| crystal | symmetry | functional | formation energy [eV/atom] | measured |
|---|---|---|---|---|
| Lu3SCl7 | P3m1 | HSE06+D3 | -2.45 | - |
| RhAlO3 | C2/m | DFT (r2SCAN) | -2.03 | - |
| In9Rh2 | P2_1/c | DFT (r2SCAN) | -0.29 | - |
| YSbBr6 | P312 | r2SCAN+rVV10 | -1.39 | - |
| HgAsO3 | P63/mcm | r2SCAN+rVV10 | -1.09 | - |
| Ti3Sc2Ca3O12 | R3 | DFT (r2SCAN) | -3.46 | - |
| LiReN2 | P63/mmc | DFT (r2SCAN) | -0.67 | - |
| KAlSi2O6 | P21 | DFT (r2SCAN) | -3.00 | KAlSi2O6 (leucite, I41/a): formation enthalpy -2942 kJ/mol, or -3.0494 eV/atom (298 K) |
| ordered Na1.5Li0.5TiO3 | P3_112 | hybrid DFT (HSE06) | -2.58 | - |
| Zr4N3S | P6_3/mmc | DFT (r2SCAN) | -1.87 | - |
| VZn2PO6 | R3 | r2SCAN+U | -2.02 | - |
| AlZnPS | R3m | DFT (PBE) | -0.74 | - |